Computed values

Within DFT-LDA, monoclinic MgPb₂SnTe₂S₂ (space group P2/m) is found to have a formation energy per atom of -0.50 eV/atom.
orthorhombic La₂InSi₂ (space group Immm) was studied in PET-OMAD-S (machine-learned potential), where its cell volume per atom equals 24.0 Å3/atom.